r2SCAN predicts that Sc5Ge3S in #193 has a mean Bader charge on scandium atoms of 1.52 e, a mean Bader charge on germanium atoms of -2.04 e and a mean Bader charge on sulfur atoms of -1.49 e.